Computed values

We ran PBEsol on Sc4Mo2AsTe in Cmmm (remark: without LO-TO splitting) and found that its top optical phonon is 272 cm⁻¹.
We ran PBEsol on Pb2CaS3 in P-3m1 (remark: without LO-TO splitting) and found that its top optical phonon is 262 cm⁻¹.